K2Li2Cd2Se3S (C2) by DFT-r2SCAN -> average distance from the K site to its 20 nearest neighbors 3.925 angstrom